Calculated properties

Q: What does r2SCAN with half a core hole give for an O atom (neighbours Ga at 1.83 Å (which has 4 O), Zn at 1.99 Å (4 O), In at 2.13 Å (5 O)) in a-InGaZnO (In:Ga:Zn = 1:2:1) (defect-free, quenched sample 2, rearranged to a lower form, 1 eV broadening, energy scale calibrated to ZnO's measured peak) (remark: such values missed their lab check; a learned potential made the glass)?
A: The onset of the O K-edge absorption (where the cross-section reaches 0.25 Mb) is 531.77 eV, the centroid of the O K-edge absorption (over 528 to 548 eV) is 538.69 eV and the peak energy of the O K-edge absorption (the only peak) is 537.7 eV.

Task: estimate the r2SCAN + spin-orbit coupling + Boltzmann transport with a constant mean free path result for ScPtP in Pnma (r2SCAN structure, axes b < a < c) (remark: the same calculation in r2SCAN missed its lab check; its Fermi surface is small, so slight doping could change this greatly).
Answer: apparent carrier density from the size of the mean Hall coefficient at 295 K 0.261 ×10²² cm⁻³ and Hall mobility at 295 K per nm of mean free path 1.33 cm²/(V s)

Task: estimate the ωB97M-V/SMD//B3LYP-D4 result for the fourth intermediate in the aqueous cleavage of the Si-N bond of Si(NH2)2F-NHSiH3 (a cluster model of silicon nitride) by F⁻ (3 further explicit waters, etchant at 1 mol/L, associative path; at this point: adduct).
Answer: Si-N Wiberg bond order (bond to the leaving group) 0.41, intrinsic atomic orbital charge on the central Si 1.83 e, intrinsic atomic orbital charge on the leaving N -0.96 e and Si-O Wiberg bond order (new bond) 0.61

Task: estimate the transition-state theory on optB88-vdW//r2SCAN+rVV10 result for the reaction [C11H19O2]* + HfCp(NMe2)3 → NMe2* + [C11H19O2]Hf(C5H5)(NMe2)2* (HfCp(NMe2)3 = (cyclopentadienyl)tris(dimethylamido)hafnium) at a full inhibitor layer of 2,2,6,6-tetramethyl-3,5-heptanedione (enol) (bound by Hthd + OH* → C11H19O2* + H2O; 1.7 per nm²) on a-HfO₂ with an OH site density of 6.7 sites/nm² (1.19 nm² cell, gas at 10 Pa) (remark: not checked against measurements; from a constrained structure, not a true saddle; one patch of a glass that a learned potential made; the final products' energy is unknown; with estimated vibrations).
Answer: log10 of the net rate per site in s⁻¹, ignoring competing reactions (150 °C) -50.8, log10 of the net rate per site in s⁻¹, ignoring competing reactions (250 °C) -42.4 and log10 of the net rate per site in s⁻¹, ignoring competing reactions (350 °C) -36.8